* CsCl-type cesium iodide: r2SCAN+rVV10 shear modulus G 9 GPa, modulus of elasticity 23 GPa [measured: shear modulus 7.37 GPa (CsCl type, 286 K, Hill average from single-crystal constants, ultrasonic pulse), Young's modulus 18 GPa]
* rhombohedral La2Co6Al27 (No. 166): r²SCAN shear modulus G 64 GPa, modulus of elasticity 157 GPa
* monoclinic PdWO4 (No. 15): r2SCAN+U shear modulus G 14 GPa, modulus of elasticity 34 GPa
* rhombohedral monocalcium aluminate (No. 166): r²SCAN shear modulus G 70 GPa, modulus of elasticity 182 GPa
* orthorhombic barium cuprate (No. 63): r2SCAN+U+rVV10 shear modulus G 37 GPa, modulus of elasticity 97 GPa
* tetragonal Sc3ZrAs4 (No. 123): r²SCAN shear modulus G 66 GPa, modulus of elasticity 163 GPa
* monoclinic Cs4KSnWO3F9 (No. 6): r²SCAN shear modulus G 13 GPa, modulus of elasticity 32 GPa
* trigonal Pt2Ag (No. 164): r2SCAN+D4 shear modulus G 63 GPa, modulus of elasticity 171 GPa
* rhombohedral EuTi16Ge15O48 (No. 146): r2SCAN+U+rVV10 shear modulus G 30 GPa, modulus of elasticity 76 GPa
* triclinic Rb4BeNb2Te8 (No. 2): r2SCAN+rVV10 shear modulus G 6 GPa, modulus of elasticity 15 GPa
* YF3 (P-3c1): r2SCAN+rVV10 shear modulus G 61 GPa, modulus of elasticity 161 GPa
* Ga2SbAs (Pna21): r2SCAN+rVV10 shear modulus G 40 GPa, modulus of elasticity 100 GPa
* V2Ga5 (P4/mbm): r2SCAN+rVV10 shear modulus G 87 GPa, modulus of elasticity 208 GPa
* orthorhombic Zn5O4F2 (No. 58): r²SCAN shear modulus G 41 GPa, modulus of elasticity 111 GPa
* triclinic ordered IrAsTe0.375Se0.625 (No. 1): r2SCAN+rVV10 shear modulus G 107 GPa, modulus of elasticity 263 GPa
* monoclinic BaAg3Sb2 (No. 12): r2SCAN+rVV10 shear modulus G 17 GPa, modulus of elasticity 47 GPa
* Pt2PbSb (Pmmn): GGA-PBEsol shear modulus G 35 GPa, modulus of elasticity 96 GPa
* triclinic KTl3Bi2O2(BO3)2 (No. 1): r²SCAN shear modulus G 11 GPa, modulus of elasticity 29 GPa
* Ti7CuAl4 (Pm): r²SCAN shear modulus G 41 GPa, modulus of elasticity 110 GPa
* tetragonal ordered Mg0.25Cd0.5Zn0.25Te (No. 82): r2SCAN+rVV10 shear modulus G 16 GPa, modulus of elasticity 42 GPa
* monoclinic Sc11Te16 (No. 12): r2SCAN+rVV10 shear modulus G 26 GPa, modulus of elasticity 63 GPa
* orthorhombic Ca3Mg4Si4 (No. 71): r²SCAN shear modulus G 44 GPa, modulus of elasticity 105 GPa
* rhombohedral AgSc(CO3)2 (No. 148): r2SCAN+rVV10 shear modulus G 29 GPa, modulus of elasticity 79 GPa
* rhombohedral Ti3TaN4 (No. 166): r²SCAN shear modulus G 184 GPa, modulus of elasticity 459 GPa